PBEsol run on tetragonal NbVO4 (space group I-4m2, no. 119), +0.5% biaxial strain in the (100) plane finished: V/N = 12.0 Å3/atom
PBEsol run on CuAu-I ordered In0.5Ga0.5As, at 1.5 GPa finished: a = 4.115 Å, cell length c = 5.860 Å, density ρ = 5.595 g/cm3, average nearest-neighbor distance = 2.494 Å, minimum first-shell distance around As = 2.460 Å, maximum distance from As to its first-shell neighbors = 2.596 Å
PBE+D3(BJ)-ATM run on ScInN2 (space group P4/mmm), +2% uniaxial strain along [001] finished: V/N = 12.2 Å3/atom
rev-vdW-DF2 run on hexagonal ordered Sn0.5Ge0.5 (space group P6_3mc, no. 186) (remark: doubtful) finished: near-Fermi-level density of states (DOS, window half-width ≈ 0.2 eV) = 0.042 states/eV per atom
HSE06@PBE run on antifluorite Na2O, +3% shear strain between [001] and [110] finished: calculated energy band gap = 3.48 eV
revPBE run on fluorite-type In2Au finished: near-Fermi-level density of states (DOS, window half-width ≈ 0.2 eV) = 0.348 states/eV per atom, mean Fermi velocity ⟨v_F⟩ = 11.36 10⁵ m/s
PW91 run on Ge2SbAlS5, freestanding sheet, -1.6% biaxial strain in its plane finished: calculated energy band gap = 0.34 eV
PBEsol run on cubic Ti2LaNaO6 (space group Fm-3m, no. 225), at 3 GPa finished: calculated energy band gap = 1.82 eV
r²SCAN run on Ru6Ir (space group P-3m1), +0.8% biaxial strain in the (10-10) plane finished: cell length c = 30.28 Å, density ρ = 13.73 g/cm3, average nearest-neighbor distance = 2.654 Å, minimum first-shell distance around Ru = 2.622 Å, maximum distance from Ru to its first-shell neighbors = 2.732 Å, ε_zz (z normal to the (10-10) plane) = -0.534 %
PBE run on monoclinic Ni3RuGeSi3 (space group Pm, no. 6) finished: V/N = 13.0 Å3/atom
MACE-MPA-0 (machine-learned potential) run on KLaSn2O6 (space group P4/mmm) finished: G_VRH = 82.00 GPa, E_VRH = 207.5 GPa, Hill-averaged Poisson ratio = 0.266, polycrystalline P-wave velocity = 6.464 km/s, speed of sound (shear waves, polycrystal) = 3.652 km/s, Debye temperature from elastic constants = 504.0 K
PBEsol run on monoclinic ordered Ga0.5Al1.5O3 (space group Cm, no. 8), +0.8% uniaxial strain along [001] finished: directional harmonic mean hole mass ⟨1/m_h*⟩⁻¹ = 3.304 m0, energy relative to the unstrained structure = 0.469 meV/atom, uniaxial stress (tension positive) = 2.089 GPa
MACE-MPA-0 (machine-learned potential) run on trigonal V5Ta2TiC4 (space group P3m1, no. 156), -3% biaxial strain in the (0001) plane finished: energy relative to the unstrained structure = 29.20 meV/atom, average in-plane stress (tensile positive) = -13.69 GPa
PBE+D3(BJ) run on trigonal SnHfS2Se2 (space group P3m1, no. 156), at 2 GPa finished: V/N = 22.5 Å3/atom
PET-OMat-S (machine-learned potential) run on orthorhombic ordered YCo4Ga0.5Al0.5 (space group Cmmm, no. 65) finished: ΔH_f = -0.25 eV atom⁻¹
PBE run on rhombohedral ordered Na0.5Li0.5Ta0.5Nb0.5O3 (space group R3, no. 146) finished: V/N = 11.8 Å3/atom
HSE06@PBE run on trigonal Zn3S2Se (space group P3m1, no. 156), +3.6% biaxial strain in the (0001) plane, other dimensions held finished: calculated energy band gap = 2.33 eV
PBEsol run on cubic ordered Mg0.5Zn0.5Al2O4 (space group F-43m, no. 216) (remark: without LO-TO splitting) finished: top zone-centre optical mode = 750 cm⁻¹
PBEsol run on tetragonal ordered PbHf0.5Ti0.5O3 (space group P4/mmm, no. 123) finished: V/N = 13.1 Å3/atom
SCAN run on monoclinic Pt6Si5 (space group P2_1/m, no. 11), -3% uniaxial strain along [010], other dimensions held finished: near-Fermi-level density of states (DOS, window half-width ≈ 0.4 eV) = 0.138 states/eV per atom
PBEsol run on CsCdI3 (space group Pm-3m) finished: calculated energy band gap = 0.00 eV
PET-OMAD-S (machine-learned potential) run on orthorhombic Ta3SbO10 (space group Pmm2, no. 25) finished: V/N = 13.8 Å3/atom
r²SCAN run on monoclinic Nb2HfN3 (space group C2/m, no. 12) finished: V/N = 11.1 Å3/atom
HSE06@PBE run on trigonal ZnCd2S3 (space group P3m1, no. 156), on the lattice of Cd2ZnSe3 finished: calculated energy band gap = 1.69 eV